DFT results

[Ni(C₃H₄N₂)₂(OH)(H₂O)₃]⁺ in aqueous solution, octahedral, triplet, ligand bound by 2 ring N, protonated at ring N ×2; ligand, in any protonation state: pyrazole by B3LYP-D4/C-PCM with 12 explicit outer waters → average distance between Ni and the coordinating ring N of the ligand 2.079 Å, average Ni–O distance to the hydroxo ligands 2.054 Å, Ni–water bond distance (avg.) 2.142 Å, number of hydrogen bonds accepted from the solute by outer-shell water molecules 7, total number of HBs accepted from the outer solvating waters 4